First-principles data

[transition-state theory on optB88-vdW//r²SCAN+rVV10] bare Ru(0001), reaction RuCp2 → C10H9Ru* + H* (by C-H scission; RuCp2 = bis(cyclopentadienyl)ruthenium) at a full inhibitor layer of butanal (bound by butanal → C4H7O* + ½ H2; 3.8 per nm²), less one molecule per cell,, 1.57 nm² cell, gas at 10 Pa (remark: not checked against measurements; the inhibitors move aside, over an unknown barrier; with estimated vibrations): Ea(from adsorbed state, 250 °C) in the Arrhenius rate law = 0.35 eV, log10(k/s⁻¹) from the adsorbed state at 250 °C = 8.7, log10 of the rate constant of the reverse reaction in s⁻¹ at 250 °C = 5.2, log10 of the reaction probability at 250 °C = 0.0
[ωB97M-V//r²SCAN+rVV10] Si0.5Ge0.5(100)-(2×1), with one H on each dimer atom, reaction Si-H* + Hf(NMe2)4 → Si-Hf(NMe2)3* + HNMe2 (Hf(NMe2)4 = tetrakis(dimethylamido)hafnium), 1.22 nm² cell (remark: r2SCAN+rVV10 missed its lab check on barriers; a lower path may exist; one random arrangement of the alloy): energy barrier with respect to the adsorbed state = 0.81 eV, ETS relative to the separated reactants = 0.00 eV
[LAK on r²SCAN geometries] amorphous InZnO_x (In/Zn = 1/3), Zn atom (bonded to 4 O; 3.27 Å from the defect) at an O vacancy (charge 0; the missing O was bonded to 2 In and 2 Zn; nearest metals In at 1.4 Å, Zn at 2.1 Å, In at 2.7 Å, Zn at 3.2 Å and Zn at 3.3 Å) (remark: such values missed their lab check; a learned potential made the glass; includes a lasting rearrangement of the glass): nuclear quadrupole coupling constant C_Q of ⁶⁷Zn = -26.0 MHz
[r²SCAN+rVV10] 5-layer stack of WSe2 in AbA CaC BcB CaC AbA stacking, stacking listed bottom to top, anions in uppercase (remark: not checked against measurements): VBM at Γ relative to the vacuum level above = -5.122 eV, share of the VBM partial charge density in layer 1 from the bottom = 8 %, share of the VBM partial charge density in layer 2 from the bottom = 27 %, share of the VBM partial charge density in layer 3 from the bottom = 31 %, share of the VBM partial charge density in layer 4 from the bottom = 27 %, share of the VBM partial charge density in layer 5 from the bottom = 8 %
[harmonic transition-state theory on r²SCAN+rVV10//rev-vdW-DF2] the reaction CCCHCHCHCHCHO* + O* → CCCHCHCHCHCO* + OH* on Cu(111) (remark: the same calculation in rev-vdW-DF2 missed its lab check on barriers): common logarithm of the rate constant of the forward reaction in s⁻¹ per site, at 200 °C and unit coverages = 0.0, common logarithm of the rate constant of the forward reaction in s⁻¹ per site, at 300 °C and unit coverages = 2.4, common logarithm of the rate constant of the forward reaction in s⁻¹ per site, at 400 °C and unit coverages = 4.0, lg(k_rev/s⁻¹) at 300 °C, site-normalised, unit coverages = 4.0
[HISS] a Si dangling bond (backed by one Ge, one O and one Si) near the interface of HfO2/SiO2 on Si0.75Ge0.25(001) strained to Si, 0.6 Å into the Si0.75Ge0.25 from interface 1, the upper (001) face of Si0.75Ge0.25 against SiO2, total charge 0, reaction: among the atoms of Si-Cl + H2O, a step that breaks Si-Cl and O-H and forms Si-O, Hf-Cl and O-H (remark: one path at one site in one model; not checked against measurements): relative energy of the initial configuration (zero: neutral passivated defect alone + gaseous H2O) = 0.28 eV, energy of the final state with respect to the neutral passivated site alone and a free H2O molecule = -1.90 eV
[DLPNO-CCSD(T)/CBS//B3LYP-D4 plus ωB97M-V/SMD solvation] cleavage of the Ge–O bond by HCl in water for the Ge(OH)3-OSiH3 cluster model of oxidized SiGe, explicit solvation by 3 extra waters, 1 molar etchant in preassociated form, associative channel (remark: this method missed its lab check): Gibbs free energy of the reactant complex relative to the separated reactants at 25 °C = 12.9 kJ/mol, ΔG‡(TS1) vs. separated reactants (Ge–Cl formation, 25 °C) = 34.9 kJ/mol, relative Gibbs energy of intermediate 1 (adduct, 25 °C, separated reactants = 0) = 29.6 kJ/mol, Gibbs free energy change from the isolated reactants to the second transition state (involving 2 H transfers) at 25 °C = 39.9 kJ/mol, second-intermediate free energy referenced to the free reactants (adduct, 25 °C) = 36.8 kJ/mol, relative Gibbs energy of TS3 (Ge-O scission, 25 °C, separated reactants = 0) = 35.0 kJ/mol
[a collision-limit estimate on ωB97M-V//PBE0-D3(BJ)] gas-phase reaction Li(iPrCp) → Li + iPrCp (remark: not checked against measurements): log10 of an upper bound on the high-pressure rate constant in s⁻¹ at 200 °C = -21.3, log10 of an upper bound on the high-pressure rate constant in s⁻¹ at 300 °C = -14.6, log10 of an upper bound on the high-pressure rate constant in s⁻¹ at 400 °C = -9.9
[HSE06 (relaxed in HSE06)] N on O's site in amorphous In-Ga oxide (In:Ga = 3:1), mean over sites, Fermi level at the conduction band minimum, against ½N2 and ½O2 (remark: a learned potential made the glass; not checked against measurements, and a related check on crystals missed): formation energy of the defect in the +1 charge state = 5.06 eV, formation energy of the defect in the 0 charge state = 4.76 eV, formation energy of the defect in the -1 charge state = 4.05 eV
[r²SCAN+rVV10] bare Ir(111), reaction MoO2Cl* → MoO2* + Cl* (further dissociation; following MoO2Cl2 → MoO2Cl* + Cl*; the grafted Mo is bonded to three Ir of the surface), 1.02 nm² cell (remark: not checked against measurements): forward reaction barrier, Ea,fwd = 0.69 eV, reverse reaction barrier = 0.23 eV
[HSE06 ΔSCF on r²SCAN+rVV10 geometries] amorphous SiO2 surface at a coverage of 4.1 Si-CH3 groups per nm², C atom (in C2H4O; bonded to 3 H and C) of reacted MeCHO (turned into C3H7O (with CH3 from the slab, on Si)), 0.69 nm⁻² coverage (remark: not checked against measurements; one small patch, and a learned potential made the glass; other products may be lower): core-level C 1s binding-energy shift (relative to C bonded to 3 H and C in gaseous MeCHO) = -1.89 eV
[RPBE ΔSCF on r²SCAN+rVV10 geometries] bare Pnma-NiSi(010) (shortest cell edge along b), surface Si atom (bonded to 4 Ni and Si, and to O of the adsorbate; level with the adsorbate-free surface's top heavy atom) beside intact adsorbed H2O, 0.89 nm⁻² coverage (remark: its lab check passed, but had no case like this; the thin slab distorts; the surface is metastable, as it has a lower form): Si 2p3/2 core-electron binding energy (CEBE) from EF on a scale anchored to one measured line = 100.11 eV, Si 2p3/2 binding energy shift relative to the substrate peak = 0.43 eV
[PBEsol] tetragonal (P42/nmc) Hf0.5Zr0.5O2 co-doped with Gd on 3.12% and Ga on 3.12% of the cation sites, with compensating vacancies on 1.56% of the O sites, unstressed, disorder represented by a single Hf15Zr15GdGaO63 quasirandom cell (remark: the same calculation in r2SCAN+rVV10 missed its lab check; the tetragonal cell is distorted, and is tetragonal only on average): tr(ε^S)/3 (static, relative) = 51.2, lowest eigenvalue of the clamped static dielectric tensor = 20.3, ε2^S (static, ε1^S ≤ ε2^S ≤ ε3^S, principal values) = 46.8, highest principal static relative permittivity at constant strain = 86.4
[ωB97M-V/SMD//B3LYP-D4 with 12 explicit outer waters] aqueous [Ni(C2H6O2)(H2O)4]²⁺, octahedral, triplet, ligand bound by 2 alcohol OH, protonated at coordinated alcohol O ×2; ligand, in any protonation state: ethylene glycol: sum of IAO charges on the outer-shell water molecules = 0.53 e
[r²SCAN+rVV10] LaCl3(10-10) surface, reaction La* + 3 Cl* + HI(g) → La vacancy + LaCl2I(g) + HCl(g) at a top La atom (originally bonded to 8 Cl), A = 1.96 nm² per surface cell (remark: this method missed its lab check on which materials etch): overall reaction energy per atom removed = 4.95 eV
[HSE06 (partly with r²SCAN force constants) + T-matrix and Boltzmann transport] m-HfO2, substitutional indium on the hafnium site, direction-averaged, q = -1, n_def = 1e20 cm⁻³, carrier-phonon scattering not included (remark: the same calculation in r2SCAN missed its lab check on dopants that give free carriers; the host's anharmonic force constants fit less well than usual): lattice thermal conductivity κL at 300 K in the mass-only approximation for defect scattering = 12.8 W/m·K
[PBE0-D3(BJ)//ωB97X-D3(BJ)] electron-induced dipolar dissociation of gaseous RuCl2(OH) into RuCl2⁺ and OH⁻ (remark: not checked against measurements; a ground state's spin is unsure): thermochemical threshold at 0 K = 10.52 eV
[LC-ωPBE-D3(BJ)/SMD//B3LYP-D4 with no outer waters and a literature proton hydration energy] dissociation of C4H6NO4⁻ into H⁺ and C4H5NO4²⁻ in water, ligand, in any protonation state: iminodiacetate (remark: the same calculation in ωB97M-V/SMD missed its lab check; the method's mean absolute error on like measurements is 3.8 log units): negative base-10 logarithm of the acid dissociation constant at 25 °C = 13.5
[r²SCAN ΔSCF on r²SCAN+rVV10 geometries] pristine α-Al2O3(0001), C atom (bonded to H, O and 2 C; one of 4 alike) of intact adsorbed Ti(OiPr)4, 0.73 nm⁻² coverage (remark: its lab check passed, but had no case like this): C 1s XPS peak position on a binding-energy scale zeroed at the adsorbate-free surface's vacuum level and calibrated with one measured line = 291.51 eV
[r2SCAN] low-density amorphous InGaZnO4 (5.24 g/cm³), O vacancy holding one H (charge 0; as H on metal; the missing O was bonded to 1 Ga and 2 Zn; nearest metals Ga at 1.7 Å, Zn at 1.8 Å, Zn at 1.8 Å, In at 3.1 Å and Zn at 3.5 Å) (remark: not checked against measurements; a learned potential made the glass; it may ionize in a larger cell; this form is never the stable one in HSE06): square root of the second central moment of the full EPR spectrum due to In, Ga and H hyperfine interactions = 65.7 mT, standard deviation of the complete electron paramagnetic resonance line shape from hyperfine coupling to all indium, gallium and hydrogen nuclei but the single largest contributor = 47.1 mT, spin PR (fraction of the ~170-atom supercell) = 0.051
[RPBE on r²SCAN+rVV10 geometries] single W atom on freestanding monolayer 1H-WSe2 with an O_Se substitutional defect in the upper face (remark: the same calculation in r2SCAN+rVV10 missed its lab check; the top is a crossing of two electronic states): transition-state energy for penetration relative to the free atom = -0.37 eV, energy at the top of the pass-through path measured from the adatom state on the pristine monolayer = 0.22 eV
[HSE06 on r²SCAN+rVV10 geometries] Be-doped polar orthorhombic ZrO2 (Pca2₁) with Be on 3.12% of cation sites and charge-compensating vacancies on 1.56% of O sites, no applied stress, one quasirandom Zr31BeO63 supercell, single-domain homogeneous reversal, Pbcm-mediated, O crossing from one side of the cation planes to the other: theoretical energy gap (at the transition state) = 4.6 eV
[LAK on r²SCAN geometries] amorphous mixed oxide of indium, gallium and zinc in the atomic proportions 4:1:1, O atom (bonded to 3 In and 1 Zn; 2.63 Å from the defect) at an O vacancy holding two H (charge +2; as one H on metal and a hydroxyl; the missing O was bonded to 3 In and 1 Zn; nearest metals Zn at 1.9 Å, In at 2.1 Å, In at 2.2 Å, In at 2.4 Å and In at 3.6 Å) (remark: such values missed their lab check; a learned potential made the glass): NQCC C_Q for ¹⁷O = 4.67 MHz
[RPBE//rev-vdW-DF2] reaction Me-amd* + HI* → HMe-amd* + I* on Ni(111), HMe-amd: N,N'-dimethylacetamidine, Me-amd: N,N'-dimethylacetamidinate (remark: not checked against measurements): energy of reaction with all species adsorbed separately = -1.43 eV